Computed values

compound	space group	system	functional	remark	result
Bi2GeSe4	R3m, rhombohedral	p-type transport	HSE06 with spin–orbit coupling	-	S at carrier concentration 1e+18 cm⁻³ and T = 600 K 30 μV/K; S at carrier concentration 1e+19 cm⁻³ and T = 600 K 51 μV/K; S at carrier concentration 1e+20 cm⁻³ and T = 600 K 123 μV/K; S at carrier concentration 1e+21 cm⁻³ and T = 600 K 45 μV/K
K2SiP2	Ibam, orthorhombic	conduction-band electrons	r2SCAN with spin–orbit coupling	-	S at carrier concentration 1e+18 cm⁻³ and T = 600 K -625 μV/K; S at carrier concentration 1e+19 cm⁻³ and T = 600 K -428 μV/K; S at carrier concentration 1e+20 cm⁻³ and T = 600 K -237 μV/K; S at carrier concentration 1e+21 cm⁻³ and T = 600 K -98 μV/K
antifluorite sodium sulphide	Fm-3m, cubic	conduction-band electrons	HSE06 with spin–orbit coupling	-	S at carrier concentration 1e+18 cm⁻³ and T = 600 K -432 μV/K; S at carrier concentration 1e+19 cm⁻³ and T = 600 K -239 μV/K; S at carrier concentration 1e+20 cm⁻³ and T = 600 K -85 μV/K
Sr3MgTa2O9	P-3m1	holes	r2SCAN with spin–orbit coupling	-	S at carrier concentration 1e+18 cm⁻³ and T = 600 K 802 μV/K; S at carrier concentration 1e+19 cm⁻³ and T = 600 K 603 μV/K; S at carrier concentration 1e+20 cm⁻³ and T = 600 K 405 μV/K; S at carrier concentration 1e+21 cm⁻³ and T = 600 K 210 μV/K
perovskite calcium hafnate	-	conduction-band electrons	HSE06 with spin–orbit coupling	-	S at carrier concentration 1e+18 cm⁻³ and T = 600 K -613 μV/K; S at carrier concentration 1e+19 cm⁻³ and T = 600 K -417 μV/K; S at carrier concentration 1e+20 cm⁻³ and T = 600 K -236 μV/K; S at carrier concentration 1e+21 cm⁻³ and T = 600 K -113 μV/K
NaNbN2	R-3m	holes	r2SCAN with spin–orbit coupling	-	S at carrier concentration 1e+18 cm⁻³ and T = 600 K 648 μV/K; S at carrier concentration 1e+19 cm⁻³ and T = 600 K 451 μV/K; S at carrier concentration 1e+20 cm⁻³ and T = 600 K 263 μV/K; S at carrier concentration 1e+21 cm⁻³ and T = 600 K 128 μV/K
ordered CdSiAs1.5P0.5	C2, monoclinic	conduction-band electrons	r2SCAN with spin–orbit coupling	-	S at carrier concentration 1e+18 cm⁻³ and T = 600 K -458 μV/K; S at carrier concentration 1e+19 cm⁻³ and T = 600 K -285 μV/K; S at carrier concentration 1e+20 cm⁻³ and T = 600 K -172 μV/K; S at carrier concentration 1e+21 cm⁻³ and T = 600 K -85 μV/K
BaSrNF	R3m	holes	r2SCAN with spin–orbit coupling	The holes are so heavy that they may hop rather than move in bands, which the calculation assumes	S at carrier concentration 1e+18 cm⁻³ and T = 600 K 904 μV/K; S at carrier concentration 1e+19 cm⁻³ and T = 600 K 706 μV/K; S at carrier concentration 1e+20 cm⁻³ and T = 600 K 507 μV/K; S at carrier concentration 1e+21 cm⁻³ and T = 600 K 309 μV/K
strontium bismuth aluminum sulfide (Sr2BiAlS5)	Cmc21, orthorhombic	p-type transport	r2SCAN with spin–orbit coupling	-	S at carrier concentration 1e+18 cm⁻³ and T = 600 K 693 μV/K; S at carrier concentration 1e+19 cm⁻³ and T = 600 K 495 μV/K; S at carrier concentration 1e+20 cm⁻³ and T = 600 K 299 μV/K; S at carrier concentration 1e+21 cm⁻³ and T = 600 K 115 μV/K
strontium platinum oxide (Sr2PtO3)	Immm, orthorhombic	conduction-band electrons	r2SCAN with spin–orbit coupling	The undoped crystal's own electrons and holes change the coefficient by 10 μV/K or more up to 10¹⁸ per cm³ at 600 K and up to 10¹⁹ at 900 K, and the second set's often at heavier doping and lower temperature too. Those values hang on the gap, and on giving electrons and holes the same relaxation time. r2SCAN usually makes a gap too narrow. HSE06 gives these bands a gap of 1.98 eV	S at carrier concentration 1e+18 cm⁻³ and T = 600 K -471 μV/K; S at carrier concentration 1e+19 cm⁻³ and T = 600 K -476 μV/K; S at carrier concentration 1e+20 cm⁻³ and T = 600 K -284 μV/K; S at carrier concentration 1e+21 cm⁻³ and T = 600 K -90 μV/K
Te2O3F2	P-1, triclinic	conduction-band electrons	HSE06 with spin–orbit coupling	-	S at carrier concentration 1e+18 cm⁻³ and T = 600 K -671 μV/K; S at carrier concentration 1e+19 cm⁻³ and T = 600 K -473 μV/K; S at carrier concentration 1e+20 cm⁻³ and T = 600 K -280 μV/K; S at carrier concentration 1e+21 cm⁻³ and T = 600 K -114 μV/K
zirconium cobalt phosphide (ZrCoP)	Pnma, orthorhombic	conduction-band electrons	r2SCAN with spin–orbit coupling	The undoped crystal's own electrons and holes change the coefficient by 10 μV/K or more up to 10²⁰ per cm³ at 300 K, up to 10²¹ at 600 K and up to 10²¹ at 900 K, and the second set's often at heavier doping and lower temperature too. Those values hang on the overlap, and on giving electrons and holes the same relaxation time. r2SCAN can close a real gap. HSE06 gives these bands no gap	S at carrier concentration 1e+18 cm⁻³ and T = 600 K -24 μV/K; S at carrier concentration 1e+19 cm⁻³ and T = 600 K -25 μV/K; S at carrier concentration 1e+20 cm⁻³ and T = 600 K -30 μV/K; S at carrier concentration 1e+21 cm⁻³ and T = 600 K -56 μV/K
ordered SrSe0.5S0.5	P4/mmm, tetragonal	p-type transport	HSE06 with spin–orbit coupling	-	S at carrier concentration 1e+18 cm⁻³ and T = 600 K 602 μV/K; S at carrier concentration 1e+19 cm⁻³ and T = 600 K 405 μV/K; S at carrier concentration 1e+20 cm⁻³ and T = 600 K 218 μV/K; S at carrier concentration 1e+21 cm⁻³ and T = 600 K 90 μV/K
magnesium aluminum selenide (MgAl2Se4)	R-3m, rhombohedral	p-type transport	r2SCAN with spin–orbit coupling	-	S at carrier concentration 1e+18 cm⁻³ and T = 600 K 604 μV/K; S at carrier concentration 1e+19 cm⁻³ and T = 600 K 407 μV/K; S at carrier concentration 1e+20 cm⁻³ and T = 600 K 222 μV/K; S at carrier concentration 1e+21 cm⁻³ and T = 600 K 111 μV/K
CdAlSbS	R3m, rhombohedral	conduction-band electrons	r2SCAN with spin–orbit coupling	The undoped crystal's own electrons and holes change the coefficient by 10 μV/K or more up to 10¹⁸ per cm³ at 900 K, and the second set's often at heavier doping and lower temperature too. Those values hang on the gap, and on giving electrons and holes the same relaxation time. r2SCAN usually makes a gap too narrow. HSE06 gives these bands a gap of 0.83 eV	S at carrier concentration 1e+18 cm⁻³ and T = 600 K -359 μV/K; S at carrier concentration 1e+19 cm⁻³ and T = 600 K -182 μV/K; S at carrier concentration 1e+20 cm⁻³ and T = 600 K -61 μV/K
Ti3Pd4Sb4	I-42m	holes	r2SCAN with spin–orbit coupling	The undoped crystal's own electrons and holes change the coefficient by 10 μV/K or more up to 10¹⁸ per cm³ at 600 K and up to 10¹⁹ at 900 K, and the second set's often at heavier doping and lower temperature too. Those values hang on the gap, and on giving electrons and holes the same relaxation time	S at carrier concentration 1e+18 cm⁻³ and T = 600 K 606 μV/K; S at carrier concentration 1e+19 cm⁻³ and T = 600 K 530 μV/K; S at carrier concentration 1e+20 cm⁻³ and T = 600 K 336 μV/K; S at carrier concentration 1e+21 cm⁻³ and T = 600 K 155 μV/K
Ag3SiP7	P21/m, monoclinic	p-type transport	r2SCAN with spin–orbit coupling	The undoped crystal's own electrons and holes change the coefficient by 10 μV/K or more up to 10¹⁸ per cm³ at 600 K and up to 10¹⁹ at 900 K, and the second set's often at heavier doping and lower temperature too. Those values hang on the gap, and on giving electrons and holes the same relaxation time. r2SCAN usually makes a gap too narrow. HSE06 gives these bands a gap of 0.96 eV	S at carrier concentration 1e+18 cm⁻³ and T = 600 K 493 μV/K; S at carrier concentration 1e+19 cm⁻³ and T = 600 K 398 μV/K; S at carrier concentration 1e+20 cm⁻³ and T = 600 K 210 μV/K; S at carrier concentration 1e+21 cm⁻³ and T = 600 K 75 μV/K
Sr2ZnSi2O7	P-421m	electrons	r2SCAN with spin–orbit coupling	-	S at carrier concentration 1e+18 cm⁻³ and T = 600 K -481 μV/K; S at carrier concentration 1e+19 cm⁻³ and T = 600 K -286 μV/K; S at carrier concentration 1e+20 cm⁻³ and T = 600 K -115 μV/K
rock-salt YSb	Fm-3m	holes	r2SCAN with spin–orbit coupling	The undoped crystal's own electrons and holes change the coefficient by 10 μV/K or more up to 10²¹ per cm³ at 300 K, up to 10²¹ at 600 K and up to 10²¹ at 900 K, and the second set's often at heavier doping and lower temperature too. Those values, of which some even have their sign reversed, hang on the overlap, and on giving electrons and holes the same relaxation time. r2SCAN can close a real gap. HSE06 gives these bands no gap	S at carrier concentration 1e+18 cm⁻³ and T = 600 K -16 μV/K; S at carrier concentration 1e+19 cm⁻³ and T = 600 K -15 μV/K; S at carrier concentration 1e+20 cm⁻³ and T = 600 K -14 μV/K; S at carrier concentration 1e+21 cm⁻³ and T = 600 K 10 μV/K
Ba6TeSe2S3	C2/m, monoclinic	conduction-band electrons	r2SCAN with spin–orbit coupling	-	S at carrier concentration 1e+18 cm⁻³ and T = 600 K -590 μV/K; S at carrier concentration 1e+19 cm⁻³ and T = 600 K -392 μV/K; S at carrier concentration 1e+20 cm⁻³ and T = 600 K -202 μV/K; S at carrier concentration 1e+21 cm⁻³ and T = 600 K -61 μV/K
barium triflate	C2/c, monoclinic	conduction-band electrons	r2SCAN with spin–orbit coupling	-	S at carrier concentration 1e+18 cm⁻³ and T = 600 K -735 μV/K; S at carrier concentration 1e+19 cm⁻³ and T = 600 K -536 μV/K; S at carrier concentration 1e+20 cm⁻³ and T = 600 K -338 μV/K; S at carrier concentration 1e+21 cm⁻³ and T = 600 K -142 μV/K
hafnium disulfide	R-3m, rhombohedral	conduction-band electrons	HSE06 with spin–orbit coupling	-	S at carrier concentration 1e+18 cm⁻³ and T = 600 K -630 μV/K; S at carrier concentration 1e+19 cm⁻³ and T = 600 K -433 μV/K; S at carrier concentration 1e+20 cm⁻³ and T = 600 K -240 μV/K; S at carrier concentration 1e+21 cm⁻³ and T = 600 K -86 μV/K
scheelite-type lanthanum arsenate	-	conduction-band electrons	HSE06 with spin–orbit coupling	-	S at carrier concentration 1e+18 cm⁻³ and T = 600 K -705 μV/K; S at carrier concentration 1e+19 cm⁻³ and T = 600 K -508 μV/K; S at carrier concentration 1e+20 cm⁻³ and T = 600 K -323 μV/K; S at carrier concentration 1e+21 cm⁻³ and T = 600 K -160 μV/K
titanium disulfide	P63mc, hexagonal	p-type transport	r2SCAN with spin–orbit coupling	The undoped crystal's own electrons and holes change the coefficient by 10 μV/K or more up to 10¹⁸ per cm³ at 300 K, up to 10²⁰ at 600 K and up to 10²⁰ at 900 K, and the second set's often at heavier doping and lower temperature too. Those values hang on the gap, and on giving electrons and holes the same relaxation time. r2SCAN usually makes a gap too narrow. HSE06 gives these bands a gap of 0.68 eV	S at carrier concentration 1e+18 cm⁻³ and T = 600 K 91 μV/K; S at carrier concentration 1e+19 cm⁻³ and T = 600 K 133 μV/K; S at carrier concentration 1e+20 cm⁻³ and T = 600 K 171 μV/K; S at carrier concentration 1e+21 cm⁻³ and T = 600 K 72 μV/K